Calculations on a neutral V vacancy (site 2 of 3) in ZrV3Mo2N6 (space group P3m1) (48-atom cell, from the pure elements) with HSE (remark: doubtful: it includes the strain energy of another functional's geometry) yield a formation energy E_f of 3.27 eV. Calculations on a neutral missing Se atom in TaPtSe2Te2 (space group No. 164) (24-atom supercell, elemental reference states) with optPBE-vdW (remark: doubtful: it includes the strain energy of another functional's geometry) yield a formation energy E_f of 1.59 eV. Calculations on a neutral H interstitial defect in TiGa (space group No. 2) (supercell of 32 atoms, under titanium-rich conditions) with r²SCAN+SOC (remark: doubtful: it includes the strain energy of another functional's geometry) yield a formation energy E_f of -0.49 eV. Calculations on a neutral missing Cd atom (site 2 of 3) in Mg3Cd3Se4Te2 (space group No. 1) (24-atom supercell, elemental reference states) with GGA-PBEsol (remark: doubtful) yield a formation energy E_f of 3.42 eV. With r²SCAN, we obtain for a neutral missing Se atom (site 1 of 2) in CsRbLi2Se2 (space group No. 99) (48-atom supercell, elemental reference states) a formation energy E_f of 4.98 eV. With GGA-PBEsol, we obtain for a neutral O interstitial in SrSnO3 (space group C2221) (40-atom cell, from the pure elements) a formation energy E_f of 0.08 eV. Calculations on a neutral O interstitial defect in Pd3Cu5 (space group No. 65) (supercell of 32 atoms, under palladium-rich conditions) with HSE (remark: doubtful: it includes the strain energy of another functional's geometry) yield a formation energy E_f of 0.85 eV. Calculations on a neutral native S interstitial in Cd7ZnS7Te (space group No. 160) (48-atom supercell, elemental reference states) with GGA-PBEsol (remark: doubtful: the cell, or its vacuum, may be too small for this result) yield a formation energy E_f of 0.73 eV. Calculations on a neutral Pd-on-Zr antisite in ZrIr2Pd (space group P4/mmm) (32-atom cell, from the pure elements) with MACE-MPA-0 (machine-learned potential) yield a formation energy E_f of 3.89 eV. Calculations on a neutral Ca-on-La antisite defect in CaLaPt4 (space group No. 216) (24-atom supercell, elemental reference states) with HSE (remark: doubtful: it includes the strain energy of another functional's geometry) yield a formation energy E_f of 0.87 eV. With DFT-LDA, we obtain for a neutral P-on-Na antisite defect in Na2TlPS4 (space group No. 121) (32-atom supercell, elemental reference states) (remark: doubtful: it includes the strain energy of another functional's geometry) a formation energy E_f of 4.01 eV. With DFT-LDA, we obtain for a neutral S-on-Te antisite defect in Hf3S3Se2Te (space group No. 156) (36-atom supercell, elemental reference states) (remark: doubtful: it includes the strain energy of another functional's geometry) a formation energy E_f of -1.23 eV. Calculations on a neutral Mn-on-Ge antisite defect in Mn6Ge2P (space group No. 189) (27-atom supercell, elemental reference states) with GGA-PBEsol (remark: doubtful: it relaxed to a cell whose proportions differ from the given one's by over 8%) yield a formation energy E_f of 1.34 eV. With r²SCAN, we obtain for a neutral Ti-on-Hf antisite defect in HfTi2SiO8 (space group No. 35) (48-atom supercell, elemental reference states) a formation energy E_f of 1.02 eV. With PET-OMAD-S (machine-learned potential), we obtain for a neutral Al vacancy (next to 11 Al and 1 Pt) in PtAl8 (space group I4/mmm) (27-atom cell, Al-rich) a formation energy E_f of 0.58 eV. With DFT-LDA, we obtain for a neutral Si interstitial in Ge5Si (space group R32) (48-atom cell, Ge-rich) (remark: doubtful: it includes the strain energy of another functional's geometry) a formation energy E_f of 2.79 eV. Calculations on a neutral K-on-In antisite (site 2 of 2) in CsKIn2I4 (space group P2/m) (32-atom cell, from the pure elements) with N12 (remark: doubtful: it includes the strain energy of another functional's geometry) yield a formation energy E_f of -2.10 eV. Calculations on a neutral missing Ag atom (site 3 of 3) in Ca4MgAg3 (space group No. 123) (32-atom supercell, elemental reference states) with PET-MAD-S 1.6 (machine-learned potential) yield a formation energy E_f of 0.75 eV. Calculations on a neutral Ru-on-W antisite defect in WRu3Ge4 (space group No. 146) (32-atom supercell, elemental reference states) with GGA-PBEsol yield a formation energy E_f of -0.87 eV. With r²SCAN, we obtain for a neutral missing Pd atom in SrMgPdSi2 (space group No. 119) (25-atom supercell, elemental reference states) a formation energy E_f of 2.17 eV. Calculations on a neutral missing Ag atom (next to 10 Ag and 2 Ir) in IrAg8 (space group No. 139) (supercell of 27 atoms, under iridium-rich conditions) with BEEF-vdW (remark: doubtful: it includes the strain energy of another functional's geometry) yield a formation energy E_f of 1.04 eV. With r²SCAN, we obtain for a neutral missing Se atom (site 2 of 3) in Zn4SSe3 (space group No. 8) (32-atom supercell, elemental reference states) a formation energy E_f of 3.77 eV. Calculations on a neutral O vacancy (site 1 of 8) in HfZrGe2O8 (space group Pm) (24-atom cell, from the pure elements) with LAK (remark: doubtful: it includes the strain energy of another functional's geometry) yield a formation energy E_f of 5.20 eV. With GGA-PBEsol, we obtain for a neutral S-on-W antisite defect in K3WS4 (space group No. 217) (32-atom supercell, elemental reference states) a formation energy E_f of 2.37 eV. Calculations on a neutral Pd-on-Sb antisite defect in TiPd5Sb (space group No. 123) (28-atom supercell, elemental reference states) with GGA-PBEsol yield a formation energy E_f of 0.62 eV. With r²SCAN, we obtain for a neutral In-on-P antisite defect (site 2 of 5) in In5AlP5Sb (space group No. 156) (48-atom supercell, elemental reference states) a formation energy E_f of 2.77 eV. Calculations on a neutral Pt-on-Ge antisite defect in Pt5PdGe2Si (space group No. 8) (27-atom supercell, elemental reference states) with N12 (remark: doubtful: it includes the strain energy of another functional's geometry) yield a formation energy E_f of 2.29 eV. Calculations on a neutral Pd vacancy in CoPdSi (space group P4/nmm) (24-atom cell, from the pure elements) with HSE (remark: doubtful: it includes the strain energy of another functional's geometry) yield a formation energy E_f of 2.56 eV. With HSE, we obtain for a neutral Si-on-Ge antisite in GeSi8C (space group Cm) (60-atom cell, from the pure elements) (remark: doubtful: it includes the strain energy of another functional's geometry) a formation energy E_f of -0.08 eV. Calculations on a neutral Hg vacancy in NaHgSe (space group C2/m) (24-atom cell, from the pure elements) with PET-OMat-S (machine-learned potential) (remark: doubtful: the cell, or its vacuum, may be too small for this result) yield a formation energy E_f of 0.79 eV. With rMS-RPBEl, we obtain for a neutral missing C atom in Si4C (space group No. 5) (supercell of 40 atoms, under silicon-rich conditions) (remark: doubtful: it includes the strain energy of another functional's geometry) a formation energy E_f of 2.60 eV. Calculations on a neutral S vacancy in BaZnOS (space group Pca21) (32-atom cell, from the pure elements) with GGA-PBEsol yield a formation energy E_f of 3.39 eV.